Calculated properties

We ran DFT (r2SCAN) on FeSi-type RhGe and found that its bulk modulus is 96 GPa. When a H interstitial in trigonal Nb₃SI₄Cl₃ [P3m1, No. 156] is calculated with the study of a defect (r2SCAN+rVV10, against HSE06's band edges), the defect's formation energy in mid-gap, under the growth that favours it is 1.45 eV. We ran hybrid DFT (HSE06) on tetragonal Ag₂MgSnS₄ [I-4, No. 82] and found that its computed band gap is 1.9 eV. When the orthorhombic Fe₅Co₆Al (001) surface [Immm, No. 71] is calculated with RPBE, the surface energy is 2.0 J/m².